- LaSc2Y (Amm2): r²SCAN 5d-projected local density of states at the Fermi level per eV per lanthanum atom 0.77, 4f-projected local density of states at the Fermi level per eV per lanthanum atom 0.13, 4d-projected local density of states at the Fermi level per eV per yttrium atom 0.84, 3d-projected local density of states at the Fermi level per eV per scandium atom 0.86
- Au2SnSr3 (P4/mmm): r²SCAN 4d-projected local density of states at the Fermi level per eV per strontium atom 0.55, 5d-projected local density of states at the Fermi level per eV per gold atom 0.035, 5s-projected local density of states at the Fermi level per eV per tin atom 0.027, 5p-projected local density of states at the Fermi level per eV per tin atom 0.48
- CdLi2Sn (Fm-3m): r²SCAN 4d-projected local density of states at the Fermi level per eV per cadmium atom 0.012, 5s-projected local density of states at the Fermi level per eV per tin atom 0.034, 5p-projected local density of states at the Fermi level per eV per tin atom 0.82
- As3La6SeTe2 (C2/m): r2SCAN+rVV10 5d-projected local density of states at the Fermi level per eV per lanthanum atom 0.64, 4f-projected local density of states at the Fermi level per eV per lanthanum atom 0.10, 4s-projected local density of states at the Fermi level per eV per arsenic atom 0.002, 4p-projected local density of states at the Fermi level per eV per arsenic atom 0.062, 5s-projected local density of states at the Fermi level per eV per tellurium atom 0.002, 5p-projected local density of states at the Fermi level per eV per tellurium atom 0.070
- In2LaSr (P4/mmm): r²SCAN 4d-projected local density of states at the Fermi level per eV per strontium atom 0.36, 5d-projected local density of states at the Fermi level per eV per lanthanum atom 0.95, 4f-projected local density of states at the Fermi level per eV per lanthanum atom 0.094, 5s-projected local density of states at the Fermi level per eV per indium atom 0.028, 5p-projected local density of states at the Fermi level per eV per indium atom 0.43
- In3RuSc (Pm-3m): r²SCAN 3d-projected local density of states at the Fermi level per eV per scandium atom 0.36, 4d-projected local density of states at the Fermi level per eV per ruthenium atom 0.50, 5s-projected local density of states at the Fermi level per eV per indium atom 0.022, 5p-projected local density of states at the Fermi level per eV per indium atom 0.16
- In5PdSc (P4/mmm): r²SCAN 3d-projected local density of states at the Fermi level per eV per scandium atom 0.71, 4d-projected local density of states at the Fermi level per eV per palladium atom 0.20, 5s-projected local density of states at the Fermi level per eV per indium atom 0.11, 5p-projected local density of states at the Fermi level per eV per indium atom 0.22
- Mg3Rh2Sn2 (R-3m): r²SCAN 4d-projected local density of states at the Fermi level per eV per rhodium atom 0.39, 5s-projected local density of states at the Fermi level per eV per tin atom 0.044, 5p-projected local density of states at the Fermi level per eV per tin atom 0.49
- Ag3InSc4 (R-3m): r²SCAN 3d-projected local density of states at the Fermi level per eV per scandium atom 1.04, 4d-projected local density of states at the Fermi level per eV per silver atom 0.080, 5s-projected local density of states at the Fermi level per eV per indium atom 0.017, 5p-projected local density of states at the Fermi level per eV per indium atom 0.38
- N5Zr6 (C2/m): r²SCAN 4d-projected local density of states at the Fermi level per eV per zirconium atom 0.57, 2p-projected local density of states at the Fermi level per eV per nitrogen atom 0.11
- LiRh3Si2 (P-3m1): r²SCAN 4d-projected local density of states at the Fermi level per eV per rhodium atom 0.33, 3p-projected local density of states at the Fermi level per eV per silicon atom 0.17
- CaSc2Zn6 (P6/mmm): r²SCAN 3d-projected local density of states at the Fermi level per eV per calcium atom 0.54, 3d-projected local density of states at the Fermi level per eV per scandium atom 1.14, 3d-projected local density of states at the Fermi level per eV per zinc atom 0.010
- BiSc6Se2S3 (C2/m): r²SCAN 6s-projected local density of states at the Fermi level per eV per bismuth atom 0.004, 6p-projected local density of states at the Fermi level per eV per bismuth atom 0.13, 3d-projected local density of states at the Fermi level per eV per scandium atom 0.72, 4p-projected local density of states at the Fermi level per eV per selenium atom 0.055, 3p-projected local density of states at the Fermi level per eV per sulfur atom 0.034
- Ga2YZn6 (P4/mmm): r²SCAN 4d-projected local density of states at the Fermi level per eV per yttrium atom 0.47, 3d-projected local density of states at the Fermi level per eV per zinc atom 0.007, 4s-projected local density of states at the Fermi level per eV per gallium atom 0.069, 4p-projected local density of states at the Fermi level per eV per gallium atom 0.19
- ScIrCuAl (F-43m): r²SCAN 3d-projected local density of states at the Fermi level per eV per scandium atom 0.58, 5d-projected local density of states at the Fermi level per eV per iridium atom 0.56, 3d-projected local density of states at the Fermi level per eV per copper atom 0.16, 3p-projected local density of states at the Fermi level per eV per aluminum atom 0.50
- Ag2Au8Al (C2/m): r²SCAN 4d-projected local density of states at the Fermi level per eV per silver atom 0.049, 5d-projected local density of states at the Fermi level per eV per gold atom 0.080, 3p-projected local density of states at the Fermi level per eV per aluminum atom 0.38
- Mn3MoPd12 (P4/mmm): r²SCAN 4d-projected local density of states at the Fermi level per eV per molybdenum atom 1.47, 3d-projected local density of states at the Fermi level per eV per manganese atom 0.17, 4d-projected local density of states at the Fermi level per eV per palladium atom 0.54
- CrCu2Te4 (I-42m): r2SCAN+rVV10 3d-projected local density of states at the Fermi level per eV per copper atom 0.19, 3d-projected local density of states at the Fermi level per eV per chromium atom 0.43, 5s-projected local density of states at the Fermi level per eV per tellurium atom 0.004, 5p-projected local density of states at the Fermi level per eV per tellurium atom 0.46
- RuSbY (Pnma): r²SCAN 4d-projected local density of states at the Fermi level per eV per yttrium atom 0.34, 4d-projected local density of states at the Fermi level per eV per ruthenium atom 0.53, 5s-projected local density of states at the Fermi level per eV per antimony atom 0.017, 5p-projected local density of states at the Fermi level per eV per antimony atom 0.16
- InLaNi4 (F-43m): r²SCAN 5d-projected local density of states at the Fermi level per eV per lanthanum atom 0.13, 4f-projected local density of states at the Fermi level per eV per lanthanum atom 0.047, 3d-projected local density of states at the Fermi level per eV per nickel atom 0.58, 5s-projected local density of states at the Fermi level per eV per indium atom 0.028, 5p-projected local density of states at the Fermi level per eV per indium atom 0.24
- Ge3La2Pd2 (Cmcm): r²SCAN 5d-projected local density of states at the Fermi level per eV per lanthanum atom 0.58, 4f-projected local density of states at the Fermi level per eV per lanthanum atom 0.060, 4d-projected local density of states at the Fermi level per eV per palladium atom 0.29, 4s-projected local density of states at the Fermi level per eV per germanium atom 0.016, 4p-projected local density of states at the Fermi level per eV per germanium atom 0.32
- Al3Au4Ca2In (P-4m2): r²SCAN 3d-projected local density of states at the Fermi level per eV per calcium atom 0.42, 5d-projected local density of states at the Fermi level per eV per gold atom 0.086, 5s-projected local density of states at the Fermi level per eV per indium atom 0.045, 5p-projected local density of states at the Fermi level per eV per indium atom 0.45, 3p-projected local density of states at the Fermi level per eV per aluminum atom 0.51
- Sr4Au9Ga13 (P-6m2): r²SCAN 4d-projected local density of states at the Fermi level per eV per strontium atom 0.37, 5d-projected local density of states at the Fermi level per eV per gold atom 0.098, 4s-projected local density of states at the Fermi level per eV per gallium atom 0.080, 4p-projected local density of states at the Fermi level per eV per gallium atom 0.38
- Sn7Y3 (Cmmm): r²SCAN 4d-projected local density of states at the Fermi level per eV per yttrium atom 0.36, 5s-projected local density of states at the Fermi level per eV per tin atom 0.049, 5p-projected local density of states at the Fermi level per eV per tin atom 0.25
- CHfInTi (P6_3mc): r²SCAN 5d-projected local density of states at the Fermi level per eV per hafnium atom 0.34, 3d-projected local density of states at the Fermi level per eV per titanium atom 0.50, 5s-projected local density of states at the Fermi level per eV per indium atom 0.030, 5p-projected local density of states at the Fermi level per eV per indium atom 0.098, 2p-projected local density of states at the Fermi level per eV per carbon atom 0.023
- Y2BiWO8 (Cmmm): r²SCAN 4d-projected local density of states at the Fermi level per eV per yttrium atom 0.033, 6s-projected local density of states at the Fermi level per eV per bismuth atom 0.38, 6p-projected local density of states at the Fermi level per eV per bismuth atom 0.020, 5d-projected local density of states at the Fermi level per eV per tungsten atom 0.20, 2p-projected local density of states at the Fermi level per eV per oxygen atom 0.14
- Mg4Pd2Zn (P4/mmm): r²SCAN 4d-projected local density of states at the Fermi level per eV per palladium atom 0.098, 3d-projected local density of states at the Fermi level per eV per zinc atom 0.005
- Al8Ir2Mn (Immm): r²SCAN 3d-projected local density of states at the Fermi level per eV per manganese atom 0.27, 5d-projected local density of states at the Fermi level per eV per iridium atom 0.14, 3p-projected local density of states at the Fermi level per eV per aluminum atom 0.098
- GaPt3Si4Y2 (P-4m2): r²SCAN 4d-projected local density of states at the Fermi level per eV per yttrium atom 0.47, 5d-projected local density of states at the Fermi level per eV per platinum atom 0.15, 4s-projected local density of states at the Fermi level per eV per gallium atom 0.069, 4p-projected local density of states at the Fermi level per eV per gallium atom 0.14, 3p-projected local density of states at the Fermi level per eV per silicon atom 0.21
- ScMn2B4 (Immm): r²SCAN 3d-projected local density of states at the Fermi level per eV per scandium atom 0.29, 3d-projected local density of states at the Fermi level per eV per manganese atom 0.60, 2p-projected local density of states at the Fermi level per eV per boron atom 0.098
- O6OsRb2Y (Fm-3m): r²SCAN 4d-projected local density of states at the Fermi level per eV per yttrium atom 0.31, 5d-projected local density of states at the Fermi level per eV per osmium atom 1.63, 2p-projected local density of states at the Fermi level per eV per oxygen atom 0.26
- La2Au3Zn4Sn (P-4m2): r²SCAN 5d-projected local density of states at the Fermi level per eV per lanthanum atom 1.37, 4f-projected local density of states at the Fermi level per eV per lanthanum atom 0.14, 5d-projected local density of states at the Fermi level per eV per gold atom 0.080, 3d-projected local density of states at the Fermi level per eV per zinc atom 0.011, 5s-projected local density of states at the Fermi level per eV per tin atom 0.044, 5p-projected local density of states at the Fermi level per eV per tin atom 0.40